DFT results

1. wurtzite gallium(III) nitride, Mg–F complex (Mg_Ga–F_i), charge -1, spin 1/2, about Cs symmetry, nucleus: Ga with 4 N at 1.89 to 1.96 Å, 1.89 Å from the atom with the most spin: r2SCAN on HSE06 geometries (remark: the isotropic part lacks core polarization; in a test radical the isotropic part was over 25% off the all-electron value) isotropic hf interaction constant a of ⁶⁹Ga -102 MHz, Ga-69 dipolar hyperfine constant A_dip (A∥ = A_iso + 2A_dip) 2.61 MHz